Crystal	Space group	System	Method	Remark	Magnetic moment [μ_B/atom]
LaCeO3	P3m1	-	DFT-PBEsol	-	0.20
grattarolaite (Fe3PO7)	-	(0001) biaxial strain, ε_∥ = -2.25%, ε_⊥ = 0	DFT-PBE	not the ground state	1.36
Ca4RuMnO8	P4/mmm	-	PBE+U	-	0.32
HgMnSe2	R3m, rhombohedral	-	DFT-r2SCAN	not the ground state	1.25
MnCoNi6	P4/mmm	-2% uniaxial strain along [001]	DFT-PBEsol	-	1.09
CaTiCo10	P6/mmm	-4.5% biaxial strain in the (0001) plane	DFT-PBE	doubtful	1.11
Mn2PBiS6	-	atomically thin sheet	DFT-PBE	-	0.80
NiCoFe2	Pmmm, orthorhombic	-	TPSS	-	1.82
GdCuGa2	Cmmm	-	DFT-PBE	-	1.79
ordered PdCoGe0.5Si0.5	P-6m2, hexagonal	-	DFT (LDA)	not the ground state	0.09
MnAuSb	I-4m2, tetragonal	-	DFT-PBEsol	-	0.00
ReCr6O12	R-3, rhombohedral	-	DFT-r2SCAN	-	1.00
ZrVTe8	P422	-	DFT-r2SCAN	-	0.12
NiCo2Fe3	P-3m1, trigonal	-	optB86b-vdW	-	1.99
NbVO4	I-4m2, tetragonal	-	DFT-PBEsol	-	0.30
VYKO4	Pbcm, orthorhombic	-	DFT-r2SCAN	-	0.00